1. Mo (molybdenum) in Im-3m, #229, periodically ordered alloy containing 1 Ta_Mo per 16 Mo lattice sites, charge-neutral Mo15Ta cell with Pm-3m symmetry, uniaxial tensile loading along [100], all other stress components relaxed to zero: r²SCAN (remark: not checked against measurements; earlier instabilities weren't tested; too small to tell from the k-mesh's error) relative change in theoretical tensile strength σth vs. the pure host -1.2 %
2. AlN in P63mc, ordered alloy with O on 1 of 8 N sites, wurtzite structure, neutral Al8N7O cell of symmetry P1, in tension along [0001], other stresses relaxed: RPBE (remark: not checked against measurements; may be of another magnetic state; the cell distorts with no load, and only one orientation of that was followed; a metastable form, as the cell has a lower one with no load; earlier instabilities weren't tested) relative change in theoretical tensile strength σth vs. the pure host -33.8 %